- VY3B7 (Cmcm, #63): DFT (PBE) magnetization M 0.0 Bohr magnetons per atom
- Ti2TaAlC2 (P63/mmc): DFT-LDA electronic density of states near the Fermi level (within about 0.4 eV) 0.349 states/eV per atom